DFT results

According to r2SCAN+rVV10, the reaction Ga-O + H2S → Ga-SH + H-O of one molecule with one Ga-O bond in amorphous Ga₂O₃ network (at the saddle point for one 1.91 Å bond chosen for a low-lying saddle, Ga under attack bound to 5 O, departing O bound to 3 Ga at 120° and 121° from the bond) (remark: a learned potential made the glass; other bonds change too; the attacked bond doesn't fully break) has a leaving-group distance d(Ga–O_lg) at the attacked Ga of 2.21 Å, an internuclear distance r between the attacked gallium and the sulfur of the attacking molecule of 2.86 Å, a distance of the transferred hydrogen atom from the molecule's sulfur atom of 1.83 Å and a distance of the transferred hydrogen atom from the leaving oxygen atom of 1.05 Å.